Computed values

formula, method, remark, result
gas-phase reaction GeCl3(OiPr) → GeCl2(OiPr) + Cl, r²SCAN-D4//PBE0-D3(BJ), -, BDE at 298 K 367.2 kJ/mol
the gas-phase reaction TiCl(OH)3 → TiCl(OH)2 + OH, CCSD(T)//PBE0-D3(BJ), not checked against measurements, BDE at 298 K 436.2 kJ/mol
gas-phase reaction Ti(SiH3)Cl3 → Ti(SiH3)Cl2 + Cl, ωB97M(2)//PBE0-D3(BJ), -, BDE at 298 K 425.8 kJ/mol
gas-phase reaction WCl5(SMe2) → WCl5 + Me2S, r²SCAN-D4//PBE0-D3(BJ), this method missed its lab check; spin-orbit coupling is treated only roughly, BDE at 298 K 91.8 kJ/mol
the gas-phase reaction S(NH2)2 → S(NH2) + NH2, ωB97M-V//PBE0-D3(BJ), not checked against measurements, BDE at 298 K 254.6 kJ/mol; G(products) − G(reactants) at 298 K and 1 bar 205 kJ/mol; G(products) − G(reactants) at 500 K and 1 bar 170 kJ/mol; G(products) − G(reactants) at 700 K and 1 bar 137 kJ/mol
gas-phase reaction WCl3(OH)3 → WCl2(OH)3 + Cl, ωB97M-V//PBE0-D3(BJ) in PySCF, -, BDE at 298 K 226.5 kJ/mol
gas-phase reaction IrCp(CO)(OH2) → IrCp(OH2) + CO, ωB97M(2)//PBE0-D3(BJ), not checked against measurements, BDE at 298 K 285.8 kJ/mol
gas-phase reaction AlF2Cl → AlFCl + F, ωB97M(2)//PBE0-D3(BJ), not checked against measurements, BDE at 298 K 634.4 kJ/mol